{"compound": "C24H20I2N4O10", "space_group": "P-1, #2", "method": "DFT-r2SCAN", "r2SCAN gap without SOC [eV]": 1.48}
{"compound": "PuCoSbH", "space_group": "P3m1", "method": "DFT-r2SCAN", "distance between the nearest cobalt and hydrogen atoms [Å]": 1.62, "distance between the nearest plutonium and hydrogen atoms [Å]": 2.50, "distance between the nearest cobalt and antimony atoms [Å]": 2.54}